Computed values

HN(CH3)2/Mo(110) adsorption system by detailed balance with unit sticking on rev-vdW-DF2 (remark: this method missed its lab check on binding energies) → log10 of the desorption rate constant in s⁻¹ (200 °C) 3.7, log10 of the desorption rate constant in s⁻¹ (300 °C) 6.0, log10 of the desorption rate constant in s⁻¹ (400 °C) 7.5
near-interface V_O, monoclinic HfO2(001) on amorphous SiO2, 3.5 Å into the amorphous SiO2 from interface 2, at a site bonded to 2 Si, Fermi level at the VBM of monoclinic HfO2, against O2 molecules by HSE06 (remark: one site in one model; not checked against measurements) → formation energy (charge +1) 3.86 eV, formation energy (charge 0) 4.95 eV
monoclinic zirconia (P2_1/c, #14), Fe atom occupying a Zr lattice site, charge +2, spin 3, about C1 symmetry, nucleus: O with 3 Zr at 2.15 to 2.24 Å, 2.94 Å from the atom with the most spin by HSE06 → isotropic ¹⁷O hyperfine coupling a -8.28 MHz, axial ¹⁷O hyperfine coupling b (A∥ = a + 2b) -20.3 MHz, quadrupole coupling eQVzz/h of ¹⁷O -13.0 MHz, field-gradient asymmetry η 0.03, net spin on the atom (in its Voronoi cell) 0.786 electrons, net s spin on the atom (in its PAW sphere) 0.012 electrons
TiN(001)/a-HfO2/TiN(001) stack with 5.2 extra O atoms per nm², added Al atom (bonded to 3 O at 1.74 to 1.90 Å, 1 N at 2.25 Å and 1 Ti at 3.22 Å; 0.7 Å outside the electrode's outer plane) at Al on N's site (0.7 Å outside the electrode's outer plane) in a stack by LAK ΔSCF on r2SCAN geometries (remark: atoms' shifts narrowly missed their lab check; one small model of the interface; the stack has a lower, rebuilt form; includes a wider rearrangement of the stack; atoms move off their sites; the oxide's binding energies are probably too high) → core-level Al 2p binding energy (from the Fermi level, calibrated to one measured line) 73.95 eV
rhombohedral ordered PbZr0.5Ti0.5O3 (R3m, #160), Ru atom occupying a Ti lattice site by G₀W₀@r2SCAN + r2SCAN relaxation energies (remark: less sure for a partly filled d or f shell; the host's gap is unsure; a doubtful quasiparticle; not converged with the cell's size; not checked against measurements) → transition level above valence band (-1/-2) 3.14 eV
aqueous cleavage of the Si-O bond of SiF3-OSO2OH (a cluster model of SiO2 in sulfuric acid) by H3PO4, 3 further explicit waters, etchant at 1 mol/L, associative path by ωB97M-V/SMD//B3LYP-D4 (remark: this method missed its lab check) → electronic energy of the reactant complex relative to the separated reactants -105.3 kJ/mol, electronic energy of the first transition state relative to the separated reactants (Si-O forms) -102.3 kJ/mol, electronic energy of the first intermediate relative to the separated reactants (adduct) -130.8 kJ/mol, electronic energy of the second transition state relative to the separated reactants (Si-O forms) -110.8 kJ/mol, electronic energy of the second intermediate relative to the separated reactants (adduct) -155.2 kJ/mol, electronic energy of the third transition state relative to the separated reactants (Si-O breaks and H transfer) -102.4 kJ/mol
amorphous InGaZnO_x (In/Ga/Zn molar ratio 1/2/1), Ga atom (bonded to 4 O; 3.74 Å from the defect) at interstitial H (charge -1; as a hydroxyl; nearest metals In at 2.6 Å, Ga at 2.6 Å, In at 2.6 Å, Ga at 2.9 Å and Ga at 3.3 Å) by LAK on r2SCAN geometries (remark: such values missed their lab check; a learned potential made the glass; metals trap two of the electrons, and in HSE06 such forms are almost never as stable as charge +1; includes a lasting rearrangement of the glass) → quadrupole coupling C_Q of ⁷¹Ga 18.7 MHz
a-InGaZnO4 model prepared by cooling at 3 K/ps, O atom (neighbours Ga at 1.90 Å (which has 3 O), Zn at 1.97 Å (4 O), In at 2.14 Å (5 O); 1.94 Å from the defect) at an O vacancy holding one H (charge -1; as H on metal; the missing O was bonded to 3 Ga; nearest metals Ga at 1.9 Å, Ga at 2.4 Å, Ga at 2.5 Å, Ga at 2.7 Å and Zn at 3.4 Å) by HSE06 ΔSCF on r2SCAN geometries (remark: not checked against measurements; a learned potential made the glass; it may ionize in a larger cell; metals trap two of the electrons, and in HSE06 such forms are almost never as stable as charge +1; without the cell's charged background, about 0.2 eV higher per unit of positive charge) → core-level O 1s binding-energy shift (relative to its element's mean in the defect-free film) -0.85 eV